DFT results

We ran r2SCAN on r2SCAN+rVV10 geometries on a C atom (in C2H5O; bonded to 3 H and C) of reacted Si(OEt)4 (split into C6H15O3Si (on Hf and O) and C2H5O (on Hf)) on fluorinated monoclinic HfO2(001), with 7.6 bridging F per nm² (coverage 0.95 per nm²) (remark: one of several forms of this termination; the surface is metastable, as it has a lower form; other products may be lower) and found that its Bader charge of C (ground state) is 0.04 e, its Bader charge of C (with the core hole, counting its charge) is -1.09 e and its adsorbate's gain of Bader electrons with the core hole (which overstates the charge transfer) is 0.15.